DFT results

Calculations on CoNi5 (C2/m) with WC yield a total magnetic moment per atom of 0.8 μ_B/atom.